DFT results

According to PBEsol+DMFT, a neutral Cr vacancy in Cu2Cr3AsS8 in R-3m (28-atom cell) has a max. long-lived d moment (PM state) of 2.869 μB and a largest equal-time local magnetic moment of any d shell of 3.150 μB. According to PBEsol+DMFT, a silicon atom occupying a gallium lattice site (Si_Ga) in Cu2MnGaSe4 in I-42m, #121 (1/4 substitution) has a max. long-lived d moment (PM state) of 4.302 μB and a largest equal-time local magnetic moment of any d shell of 4.367 μB. At the PBEsol+DMFT level, a manganese atom occupying a hafnium lattice site (Mn_Hf) (14-fold site) in Hf3GaC in Cmcm, #63 (Mn doping level: 8.33%) shows a max. long-lived d moment (PM state) of 2.568 μB and a largest equal-time local magnetic moment of any d shell of 3.030 μB. At the PBEsol+DMFT level, TiMo3C2N2 in P3m1, #156 shows a max. long-lived d moment (PM state) of 0.185 μB and a largest equal-time local magnetic moment of any d shell of 1.729 μB. According to PBEsol+DMFT, a (11-20) slab of La2RuSi in R3m, #160 (film thickness 4.2 Å) has a max. long-lived d moment (PM state) of 0.113 μB, a largest equal-time local magnetic moment of any d shell of 1.485 μB and a quasiparticle mass enhancement of 1.041. According to PBEsol+DMFT, a molybdenum atom occupying a ruthenium lattice site (Mo_Ru) in VMnRuZn in F-43m, #216 (1/8 substitution) has a max. long-lived d moment (PM state) of 2.354 μB and a largest equal-time local magnetic moment of any d shell of 2.893 μB. At the PBEsol+DMFT level, a rhenium atom occupying a germanium lattice site (Re_Ge) (site 2 of 2) in hexagonal FeGe (1/18 substitution) shows a max. long-lived d moment (PM state) of 1.089 μB and a largest equal-time local magnetic moment of any d shell of 1.948 μB. According to PBEsol+DMFT, Sn substituting for V (7-fold site) in NiV2O6 in Amm2 (1 in 8) has a max. long-lived d moment (PM state) of 1.794 μB and a largest equal-time local magnetic moment of any d shell of 1.860 μB. According to PBEsol+DMFT, a neutral aluminum-on-chromium antisite defect (Al_Cr) in CrFe2Al in P4/mmm, #123 (supercell of 32 atoms) has a max. long-lived d moment (PM state) of 0.598 μB and a largest equal-time local magnetic moment of any d shell of 2.065 μB. At the PBEsol+DMFT level, Ni3Cu3Al2 in P3m1, #156 shows a max. long-lived d moment (PM state) of 0.335 μB and a largest equal-time local magnetic moment of any d shell of 1.029 μB. At the PBEsol+DMFT level, a neutral chromium-site vacancy (V_Cr) in CrSnO2 in R-3m, #166 (supercell of 28 atoms) shows a max. long-lived d moment (PM state) of 2.924 μB and a largest equal-time local magnetic moment of any d shell of 3.081 μB. According to PBEsol+DMFT, a neutral chromium-on-zirconium antisite defect (Cr_Zr) in Zr2Ti3CrN6 in C2/m, #12 (supercell of 24 atoms) has a max. long-lived d moment (PM state) of 2.121 μB and a largest equal-time local magnetic moment of any d shell of 2.572 μB.